DFT results

[r2SCAN+rVV10] Rb₃Pu₂ZrSe₆ [C2/m, #12]: site moments (Pu) = 5.01 μB, site moments (Zr) = 0.26 μB
[r2SCAN + spin-orbit coupling] Fe2AlSi [P4/mmm]: orbital moments (spins along c, Fe) = 0.013 μB, orbital moments (spins along a, Fe) = 0.013 μB
[DFT (r2SCAN)] ScRhCuSi₂ [I-4m2, #119]: plasma frequency = 4.89 eV, rms Fermi velocity = 4.76 ×10⁵ m/s, resistivity times mean free path = 10.6 ×10⁻¹⁶ Ω m², lowest plasma frequency = 4.17 eV, highest plasma frequency = 6.07 eV, resistivity times mean free path along best axis = 7.16 ×10⁻¹⁶ Ω m²
[DFT (r2SCAN)] Sc₅As₂Se₂ [Cmce, #64]: net magnetic moment = 0.00 μB per atom
[hybrid DFT (HSE06)] La6SnGe2Te3 [C2/m]: calculated band gap with spin-orbit coupling = 0.00 eV
[DFT (r2SCAN)] Sc₅As₃ [P6₃/mcm, #193]: formation energy = -1.23 eV per atom
[r2SCAN+rVV10] HgH₂F₅ [P1, #1]: formation energy = -1.42 eV per atom
[DFT (r2SCAN)] GaAl₂N₃ [Cc, #9]: electron mass (at 32° from the normal to the bc plane) = 0.29 m_e, electron mass (along b) = 0.29 m_e, electron mass (at 32° from c) = 0.30 m_e
[DFT (r2SCAN)] Hf₄RhGa₃ [Pmm2, #25]: interband ε2 (3 eV) = 12, interband ε2 (5 eV) = 10
[DFT (r2SCAN)] CuP₃O₉ [Cc, #9]: bulk modulus = 70 GPa
[DFT (r2SCAN)] Sr2Pt3ZnSi4 [P-4m2]: states at Fermi level with spin-orbit coupling = 0.36 per eV per atom
[DFT (r2SCAN)] Hf₄SiC₂As [P-6m2, #187]: wavelength (dip in reflectance) = 410 nm, reflectance (dip in reflectance) = 41 %